Simulation summary

compound, system, functional, remark, result
reaction Ni(CH2CHCH2)(Cp)* → Ni(Cp)* + CH2CHCH2* on Al/Ni-terminated NiAl(110) precovered with 12.8 Al per nm², cell cross-section 0.94 nm^2, rev-vdW-DF2, "the barrier may be far too high, as the path may not begin at the reactant's lowest pose; the surface itself rearranges", Ni-C distance in the transition state (breaking bond) 2.86 Å; magnitude of the transition state's imaginary frequency (rigid slab) 116 cm-1; zero-point correction to the forward barrier 0.01 eV
reaction Ni(CH2CHCH2)(Cp)* → Ni(Cp)* + CH2CHCH2* on Al-terminated Ni2Al3(10-11), -, rev-vdW-DF2, -, Ni-C distance in the transition state (breaking bond) 2.21 Å; magnitude of the transition state's imaginary frequency (rigid slab) 54 cm-1; net Bader charge on the adsorbate in the transition state -1.28 e; zero-point correction to the forward barrier -0.03 eV
the reaction Ni(CH2CHCH2)(Cp)* → Ni(CH2CHCH2)* + (Cp)* on Ni-terminated δ-Ni2Si(100) (axes b < a < c) precovered with 13.4 Si per nm², 1.05 nm² cell, rev-vdW-DF2, DFT didn't follow the whole path, Ni-C distance in the transition state (breaking bond) 2.10 Å; magnitude of the transition state's imaginary frequency (rigid slab) 36 cm-1; net Bader charge on the adsorbate in the transition state -0.97 e; zero-point correction to the forward barrier -0.06 eV